When a neutral Sc vacancy defect (site 1 of 3) in trigonal Ga1 Rh3 Sc2 (P3̄m1, trigonal) (36-atom cell) is calculated with PBEsol, the density of electronic states g(E) within roughly 0.4 eV on either side of the Fermi level is 0.312 states/eV per atom.

We ran HISS on tetragonal Cu2 In2 Ni1 Pd1 Zr2 (P4̄m2, tetragonal) and found that its density of electronic states g(E) within roughly 0.4 eV on either side of the Fermi level is 0.282 states/eV per atom.

We ran PBEsol on a Pd-for-In substitution in alpha′-Ag₃In (Pm3̄m, cubic) (1 in 8) and found that its density of electronic states g(E) within roughly 0.4 eV on either side of the Fermi level is 0.292 states/eV per atom.

We ran PBEsol on a neutral Sn-on-Pt antisite (8-fold site) in trigonal Ni3 Pt2 Sn4 (P3m1, trigonal) (36-atom cell) and found that its density of electronic states g(E) within roughly 0.4 eV on either side of the Fermi level is 0.458 states/eV per atom.

We ran HSEsol on a Ru-for-Ir substitution in orthorhombic Al2 Hf1 Ir1 (Cmcm, orthorhombic) (1 in 8) and found that its density of electronic states g(E) within roughly 0.4 eV on either side of the Fermi level is 0.379 states/eV per atom.

We ran MS-B86bl on a neutral Ca interstitial in CaMg8Al4 (C2/m) (26-atom cell) and found that its density of electronic states g(E) within roughly 0.4 eV on either side of the Fermi level is 0.420 states/eV per atom.

We ran r2SCAN on monoclinic P4 Ti1 (C2/c, monoclinic) and found that its density of electronic states g(E) within roughly 0.4 eV on either side of the Fermi level is 0.503 states/eV per atom.

When Hf4GePN2 (P-6m2) is calculated with WC, the density of electronic states g(E) within roughly 0.4 eV on either side of the Fermi level is 0.332 states/eV per atom.